According to HSE, orthorhombic F1 Nb1 O4 Zr1 in #17 has a calculated E<sub>g</sub>^dir of 4.74 eV and a calculated SOC-corrected band gap of 4.69 eV.
At the HSE level, tetragonal Cl5 Cu1 K2 in #107 shows a calculated E<sub>g</sub>^dir of 1.23 eV.
At the HSE level, Sr4Ti5Si4O22 in C2/m shows a calculated E<sub>g</sub>^dir of 3.58 eV.
According to HSE, monoclinic Na2 O2 Zn1 in #14 has a calculated E<sub>g</sub>^dir of 3.12 eV.
At the HSE level, orthorhombic As1 Nd1 Te1 in #62 (remark: 4f levels left out) shows a calculated E<sub>g</sub>^dir of 0.50 eV and a calculated SOC-corrected band gap of 0.41 eV.
According to B3LYP, rocksalt magnesium selenide has a calculated E<sub>g</sub>^dir of 3.77 eV, a mass density of 4.07 g cm⁻³ and an energy relative to competing phases of 126 meV per atom. Measurements on it find a density of 4.21 g/cm³ (rock salt). Measurements on MgSe (zincblende, F-43m) find a band gap of 4.0 eV.
At the HSE level, cubic Ca6 Hf1 O8 in #225 shows a calculated E<sub>g</sub>^dir of 5.85 eV and a calculated SOC-corrected band gap of 5.79 eV.
At the HSE level, triclinic C4 F12 P2 in #2 shows a calculated E<sub>g</sub>^dir of 5.28 eV.